| crystal | space group | case | observed | functional | result |
|---|---|---|---|---|---|
| W3Mo5 | P2/m | - | - | r2SCAN | atomic volume 16 Å³ per atom |
| 15R-SiC | - | - | SiC (cubic, F-43m): smallest direct gap = 6.0 eV (300 K) | HSE03 | theoretical minimum vertical band gap 4.064 eV |
| PbS | P6_3/mmc, hexagonal | - | PbS (cubic, Fm-3m): density = 7.5 g/cm³ | PBE | density 6.034 g/cm^3; average nearest-neighbor distance ⟨dNN⟩ 2.899 Å; unit-cell parameter a 5.021 Å; lattice constant c 6.032 Å; average nearest-neighbor distance at the 4-coordinate Pb site 2.928 Å |
| Zn2CdO3 | Cm, monoclinic | +1.5% shear deformation between [100] and [010] | - | PBEsol | theoretical energy band gap 0.2 eV |